First-principles data

A native oxygen interstitial (Oᵢ) in AsCd₂Na₃O₆ (C2/m, no. 12) was studied in r2SCAN with HSE06 band edges, where its transition level above valence band (+1/0) equals 1.01 eV, its transition level below conduction band (+1/0) equals 1.96 eV, its transition level above valence band (0/-1) equals 2.69 eV and its transition level below conduction band (0/-1) equals 0.28 eV.
Within r2SCAN+rVV10, MnS₄V (C2/m, no. 12) is found to have a layer net moment of 4.01 μB per formula unit, a layer thickness between outermost nuclei of 2.74 Å, a layer spacing in the crystal of 5.56 Å and a shortest contact between layers of 3.42 Å.
A tin dopant on a bismuth site (Sn_Bi) in BiInS₃ (P2₁/m, no. 11) was studied in r2SCAN+rVV10 with HSE06 band edges (remark: further charges may be stable), where its zero phonon line (hole capture at charge -1) equals 1.05 eV, its relaxation energy (hole capture at charge -1) equals 0.34 eV, its mean phonon energy (hole capture at charge -1) equals 27 meV, its lower bound on the Huang Rhys factor (hole capture at charge -1) equals 12.6, its classical barrier to nonradiative capture (hole capture at charge -1) equals 0.37 eV and its emission peak if radiative (hole capture at charge -1) equals 0.71 eV.
A native scandium interstitial (Scᵢ) in xenotime-type O₄PSc was studied in r2SCAN with HSE06 band edges, where its transition level above valence band (+3/+2) equals 3.68 eV, its transition level below conduction band (+3/+2) equals 3.02 eV, its transition level above valence band (+2/+1) equals 4.37 eV, its transition level below conduction band (+2/+1) equals 2.32 eV, its transition level above valence band (+1/0) equals 4.84 eV and its transition level below conduction band (+1/0) equals 1.86 eV.
Within r2SCAN with HSE06 band edges, interstitial Zr in orthorhombic-I ZrO2 (Pbca) (remark: further charges may be stable) is found to have a transition level above valence band (+5/+4) of 0.58 eV, a transition level below conduction band (+5/+4) of 4.79 eV, a transition level above valence band (+4/+3) of 3.45 eV, a transition level below conduction band (+4/+3) of 1.93 eV, a transition level above valence band (+3/+2) of 3.71 eV and a transition level below conduction band (+3/+2) of 1.67 eV.
The complex formed by substitutional germanium and substitutional magnesium (Ge_C–Mg_C) in diamond (C) was studied in HSE06, where its net spin moment (charge +1) equals 1 μB, its net spin moment (charge 0) equals 0 μB, its net spin moment (charge -1) equals 1 μB and its net spin moment (charge -2) equals 0 μB.
Within r²SCAN, the (11-20) surface of ScTiSbO6 (P-31c) (ending in 2 O over O, from the bulk band edges) is found to have an ionization energy of 7.75 eV.
Se vacancy in SrCuSeF (P4/nmm) was studied in DD-RSH-CAM, where its transition level above valence band (+2/0) equals 1.12 eV, its transition level below conduction band (+2/0) equals 2.32 eV, its transition level above valence band (0/-1) equals 3.10 eV, its transition level below conduction band (0/-1) equals 0.35 eV, its transition level above valence band (-1/-2) equals 3.37 eV and its transition level below conduction band (-1/-2) equals 0.07 eV.
The complex formed by a gallium-on-zinc antisite and a lithium dopant on a zinc site (Ga_Zn–Li_Zn) in GaInO₄Zn (P2/m, no. 10) (atomically ordered alloy) was studied in PBE0, where its binding energy (positive if they attract) (Ga_Zn(+1) + Li_Zn(0) → Ga_Zn–Li_Zn(+1)) equals 0.09 eV and its binding energy (positive if they attract) (Ga_Zn(+1) + Li_Zn(-1) → Ga_Zn–Li_Zn(0)) equals 0.45 eV.
The (10-10) surface of CaAl12Si4O27 (P-3) (ending in O over AlO, O and O, from the bulk band edges) was studied in r²SCAN, where its electron affinity equals 1.69 eV.
Within r2SCAN with HSE06 band edges, a native selenium interstitial (Seᵢ) in Ga₂Se₄Zn (P-42m, no. 111) (remark: further charges may be stable) is found to have a transition level above valence band (+2/0) of 0.57 eV and a transition level below conduction band (+2/0) of 1.60 eV.
A (111) slab of Ge₃Mg₂O₈ (C2/m, no. 12) (outermost layer O, subsurface GeO, from the bulk band edges) was studied in r²SCAN, where its electron affinity equals 3.83 eV.